First-principles data

subsurface interstitial Cl under the Co/Si-terminated CoSi2(110) surface, 1.2 Cl atoms/nm², most stable site 2.15 to 4.3 Å deep by BEEF-vdW on rescaled rev-vdW-DF2 geometries (remark: the same calculation in rev-vdW-DF2 missed its lab check on pure metals; metastable, as a structure with a displaced host atom lies over 1 eV lower) -> absorption energy E_abs of Cl referenced to HCl(g) − 1/2 H₂(g) (negative when exothermic) 4.95 eV, ΔE relative to on-surface Cl 5.90 eV